Li2CaAg2As2 (R-3m), (10-11) surface, 11.2 Å film / r2SCAN+SOC / electron affinity 3.23 eV
MgCd2SSe2 (#36), (010) face, 7.3 Å slab / DFT (PBEsol) / electron affinity 4.12 eV